{"compound": "C8H10Cu2F4N4O2", "space_group": "P2_1/c", "method": "r2SCAN+rVV10", "elastic constant (C11) [GPa]": 49.4, "elastic constant (C12) [GPa]": 26.2, "elastic constant (C13) [GPa]": 19.3, "elastic constant (C22) [GPa]": 48.6, "elastic constant (C23) [GPa]": 24.9, "elastic constant (C33) [GPa]": 40.0}
{"compound": "CsLa2CuSe4", "space_group": "Cmcm", "method": "r2SCAN+rVV10", "elastic constant (C11) [GPa]": 83.0, "elastic constant (C12) [GPa]": 33.3, "elastic constant (C13) [GPa]": 22.6, "elastic constant (C22) [GPa]": 66.4, "elastic constant (C23) [GPa]": 36.0, "elastic constant (C33) [GPa]": 76.7}